| Formula | Case | Method | Remark | Thermochemical threshold Eth(0 K) [eV] |
|---|---|---|---|---|
| gas-phase dissociative electron attachment e⁻ + Ti(OEt) → Ti + OEt⁻ | - | CCSD(T)//ωB97X-D3(BJ) | not checked against measurements; a ground state's spin is unsure | 2.24 |
| gas-phase dissociative electron attachment e⁻ + SnHMe2 → SnMe2 + H⁻ | - | ωB97M-V//ωB97X-D3(BJ) | not checked against measurements | 1.19 |
| gas-phase dissociative ionization e⁻ + MgCpH → MgH + Cp⁺ + 2 e⁻ | - | CCSD(T)//ωB97X-D3(BJ) | not checked against measurements | 12.14 |
| electron-impact ion-pair formation from gas-phase PH₂(SH) yielding PH₂⁺ and SH⁻ | - | CCSD(T)//ωB97X-D3(BJ) | not checked against measurements | 10.28 |
| fragmentation of an isolated Sn(SH)₄ molecule into Sn(SH)₃⁻ and SH upon electron attachment | - | B2GP-PLYP-D3(BJ)//ωB97X-D3(BJ) | not checked against measurements | -0.30 |
| the gas-phase dissociative electron attachment e⁻ + TaF4(SMe) → TaF3(SMe) + F⁻ | - | PBE0-D3(BJ)//ωB97X-D3(BJ) | not checked against measurements | 2.59 |
| gas-phase dissociative electron attachment e⁻ + InMe(NEt2) → In(NEt2)⁻ + CH3 | - | B2GP-PLYP-D3(BJ)//ωB97X-D3(BJ) | not checked against measurements | 0.60 |
| gas-phase dissociative ionization e⁻ + SnMe3(OCH2CF3) → SnMe3⁺ + OCH2CF3 + 2 e⁻ | - | PBE0-D3(BJ)//ωB97X-D3(BJ) | not checked against measurements | 9.85 |
| the gas-phase ion-pair formation e⁻ + Hf(MeCp)Me(OMe) → HfMe(OMe)⁺ + MeCp⁻ + e⁻ | - | ωB97M-V//ωB97X-D3(BJ) | not checked against measurements | 9.03 |
| gas-phase electron-impact dissociative ionization e + WOCl₄(AsH₃) → WOCl₄⁺ + AsH₃ + 2e | - | PBE0-D3(BJ)//ωB97X-D3(BJ) | not checked against measurements | 10.62 |
| the gas-phase dissociative electron attachment e⁻ + CoF(OH) → CoF⁻ + OH | - | PBE0-D3(BJ)//ωB97X-D3(BJ) | not checked against measurements | 2.71 |
| gas-phase dissociative ionization e⁻ + BH2(tBu) → BH(tBu) + H⁺ + 2 e⁻ | - | ωB97M-V//ωB97X-D3(BJ) | not checked against measurements | 17.96 |
| YH(OH)⁺ formation from gas-phase YH₂(OH) (e⁻ + YH₂(OH) → YH(OH)⁺ + H + 2e⁻) | - | PBE0-D3(BJ)//ωB97X-D3(BJ) | not checked against measurements | 8.72 |
| the gas-phase dissociative ionization e⁻ + SiF2(NH3) → SiF(NH3) + F⁺ + 2 e⁻ | - | ωB97M-V//ωB97X-D3(BJ) | not checked against measurements | 23.98 |
| SeO₂ + O⁺ + 2e⁻ channel in the electron ionization of gas-phase SeO₃ | - | B2GP-PLYP-D3(BJ)//ωB97X-D3(BJ) | not checked against measurements | 15.57 |
| H atom elimination from CF₃CH₂CF₃ upon gas-phase electron capture to leave the CF₃CHCF₃⁻ anion | parent molecule: 1,1,1,3,3,3-hexafluoropropane | r²SCAN-D4//ωB97X-D3(BJ) | not checked against measurements | 1.79 |
| gas-phase electron-impact dissociative ionization BH₂(CO) + e⁻ → CO⁺ + BH₂ + 2e⁻ | - | B2GP-PLYP-D3(BJ)//ωB97X-D3(BJ) | not checked against measurements | 16.23 |
| gas-phase dissociative electron attachment e⁻ + InMe(NiPr2) → InMe + NiPr2⁻ | - | r²SCAN-D4//ωB97X-D3(BJ) | not checked against measurements | 0.38 |
| H atom elimination from InHI₂ upon gas-phase electron capture to leave the InI₂⁻ anion | - | PBE0-D3(BJ)//ωB97X-D3(BJ) | not checked against measurements | -0.65 |
| gas-phase dissociative ionization e⁻ + Ru(PhEt)(dmbd) → Ru(PhEt)⁺ + dmbd + 2 e⁻ | PhEt: ethylbenzene, dmbd: 2,3-dimethylbutadiene | PBE0-D3(BJ)//ωB97X-D3(BJ) | not checked against measurements | 9.72 |
| gas-phase dissociative ionization e⁻ + GeMeBr → GeMe + Br⁺ + 2 e⁻ | - | ωB97M-V//ωB97X-D3(BJ) | not checked against measurements | 15.21 |
| gas-phase electron-impact dissociative ionization e + GeCl(NH₂)₃ → GeCl(NH₂)₂⁺ + NH₂ + 2e | - | r²SCAN-D4//ωB97X-D3(BJ) | not checked against measurements | 10.38 |
| fragmentation of an isolated Co(C₂H₄)₂ molecule into Co(C₂H₄)⁻ and C₂H₄ upon electron attachment | - | CCSD(T)//ωB97X-D3(BJ) | not checked against measurements; a ground state's spin is unsure | 1.40 |
| Te⁻ formation from gaseous Te(SH) by electron attachment with loss of neutral SH | - | ωB97M-V//ωB97X-D3(BJ) | not checked against measurements | 0.36 |